| formula | system | theory | average distance between the defect Li atom and 2 neighboring O atoms [Å] | total spin magnetic moment [Bohr magnetons] |
|---|---|---|---|---|
| baddeleyite-type HfO2 | Li interstitial defect, charge +1, C1 symmetry | r2SCAN | 1.839 | 0 |